Simulation summary

Calculations on Na2LiCu3C6 [R32] with DFT (PBEsol) yield a k (193 nm) of 0.548.

Calculations on Al3PAs2 [I-4m2] with DFT (PBEsol) yield an E_f of -0.5 eV/atom.

With DFT (PBEsol), we obtain for KGaGeO4 [I-4] a volume of 16 A^3/atom.

With DFT (r2SCAN), we obtain for Cu5Al6 [Immm] an E_f of -0.2 eV/atom.

With N12, we obtain for FePt4PdSb [P4/mmm] a net magnetization of 0.0 Bohr magnetons per atom.

Calculations on AgAlSiS4 [I-4] with DFT (PBEsol) yield a volume of 21 A^3/atom.

With vdW-DF2, we obtain for Sr3Sc2HfO9 [P-3m1] (remark: doubtful: it includes the strain energy of another functional's geometry) an E_f of -3.4 eV/atom.

Calculations on Ba6Bi3N2 [I4/mmm] (+1% uniaxial strain along [110]) with hybrid DFT (HSE06) (remark: doubtful: it relaxed to a cell whose proportions differ from the given one's by over 8%) yield a computed VBM–CBM gap of 0.0 eV.